Simulation summary

Q: What does HSE06 on r2SCAN geometries give for a Ga atom (bonded to 5 O at 1.91 to 2.14 Å) in amorphous InGaZnO4 (cooled at 3 K/ps) (defect-free, quenched sample 3) (remark: such values missed their lab check; a learned potential made the glass)?
A: The ⁷¹Ga quadrupole coupling C_Q (eQV_zz/h) is -20.7 MHz.